First-principles data

compound, case, theory, remark, result
"methylated amorphous SiO2 (a model of SiOCH), with 2.8 Si-CH3 and 1.4 OH per nm²", "reaction O-H* + Si2Cl6 → O-Si(SiCl3)Cl2* + HCl at a full inhibitor layer of (dimethylamino)trimethylsilane (bound by SiMe3(NMe2) + H* → SiC3H9* + C2H7N; 0.7 per nm²), 1.45 nm² cell, gas at 10 Pa", transition-state theory on ωB97M-V//r²SCAN+rVV10, not checked against measurements; one patch of a glass that a learned potential made; the slab may have a lower form; with estimated vibrations, Arrhenius activation energy of the reaction from the adsorbed state (400 °C) 1.33 eV; log10 of the rate constant of the reaction from the adsorbed state in s⁻¹ (400 °C) 1.6; log10 of the reverse rate constant in s⁻¹ (400 °C) 1.8; Arrhenius activation energy of desorption of the gaseous product (400 °C) 0.21 eV; log10 of the rate constant of desorption of the gaseous product in s⁻¹ (400 °C) 12.9; log10 of the reaction probability per collision (400 °C) -12.0
amorphous Si₃N₄ surface with 4.3 NH₂ nm⁻² and 4.3 NH nm⁻², "reaction N-H* + Ru(dmpd)2 → N-Ru(dmpd)* + Hdmpd (Ru(dmpd)2 = bis(2,4-dimethylpentadienyl)ruthenium), at a gas pressure of 10 Pa, in a 1.16 nm² simulation cell", transition-state theory on rev-vdW-DF2//r²SCAN+rVV10, this method missed its lab check on sticking probabilities; its edge-sharing tetrahedra may be unusually reactive; one patch of a glass that a learned potential made; the slab has a lower form, Arrhenius activation energy of the reaction from the adsorbed state (250 °C) 1.01 eV; log10 of the rate constant of the reaction from the adsorbed state in s⁻¹ (250 °C) 2.0; log10 of the reverse rate constant in s⁻¹ (250 °C) 9.0; log10 of the reaction probability per collision (250 °C) -10.3
amorphous HfO2 with 6.7 OH per nm², "reaction [C6H6N]* + HfCp2Cl2 → Cl* + [C6H6N]Hf(C5H5)2Cl (HfCp2Cl2 = dichlorobis(cyclopentadienyl)hafnium) at a full inhibitor layer of aniline (bound by aniline + OH* → C6H6N* + H2O; 4.2 per nm²), less one molecule per cell,, 1.19 nm² cell, gas at 10 Pa", transition-state theory on r²SCAN+rVV10, "not checked against measurements; from a constrained structure, not a true saddle; one patch of a glass that a learned potential made; with estimated vibrations", Arrhenius activation energy of the reaction from the adsorbed state (250 °C) 2.14 eV; log10 of the prefactor of the reaction from the adsorbed state in s⁻¹ (250 °C) 13.4; log10 of the rate constant of the reaction from the adsorbed state in s⁻¹ (250 °C) -7.2; log10 of the reverse rate constant in s⁻¹ (250 °C) -7.9; log10 of the reaction probability per collision (250 °C) -17.2
clean (0001) surface of ruthenium, "reaction HfCp(NMe2)3 → C11H22HfN3* + H* (by C-H scission; HfCp(NMe2)3 = (cyclopentadienyl)tris(dimethylamido)hafnium) at a full inhibitor layer of trimethylamine (bound by NMe3 → C3H8N* + ½ H2; 3.2 per nm²), at a gas pressure of 10 Pa, in a 1.57 nm² simulation cell", transition-state theory on optB88-vdW//r²SCAN+rVV10, "not checked against measurements; an unconfirmed saddle; the inhibitors move aside, over an unknown barrier; with estimated vibrations", Arrhenius activation energy of the reaction from the adsorbed state (250 °C) 1.27 eV; log10 of the rate constant of the reaction from the adsorbed state in s⁻¹ (250 °C) -3.9; log10 of the reverse rate constant in s⁻¹ (250 °C) 8.5; log10 of the reaction probability per collision (250 °C) -14.6
non-crystalline Al₂O₃ with 7.2 surface OH groups per square nanometer, "reaction O-H* + WCl5 → O-WCl4* + HCl at a full inhibitor layer of acetic acid (bound by AcOH + OH* → C2H3O2* + H2O; 5.4 per nm²), less one molecule per cell,, at a gas pressure of 10 Pa, in a 1.11 nm² simulation cell", transition-state theory on rev-vdW-DF2//r²SCAN+rVV10, "not checked against measurements; from a constrained structure, not a true saddle; one patch of a glass that a learned potential made; the reference layer relaxed to a lower form; the slab has a lower form; with estimated vibrations", Arrhenius activation energy of the reaction from the adsorbed state (400 °C) 3.06 eV; log10 of the rate constant of the reaction from the adsorbed state in s⁻¹ (400 °C) -9.0; log10 of the reaction probability per collision (400 °C) -17.8
bare TiN(100) surface, "reaction MoO2Cl2 → MoO2Cl2* (between the inhibitors) at a full inhibitor layer of 1-hexyne (bound by BuCCH → C6H9* + ½ H2; 5.6 per nm²), less one molecule per cell,, at a gas pressure of 10 Pa, in a 1.78 nm² simulation cell", transition-state theory on optB88-vdW//r²SCAN+rVV10, "not checked against measurements; from a constrained structure, not a true saddle; the top may be a constrained point on the way into the layer; with estimated vibrations", Arrhenius activation energy of the reaction from the adsorbed state (400 °C) 0.42 eV; log10 of the rate constant of the reaction from the adsorbed state in s⁻¹ (400 °C) 9.0; log10 of the reverse rate constant in s⁻¹ (400 °C) -14.4; log10 of the reaction probability per collision (400 °C) -2.7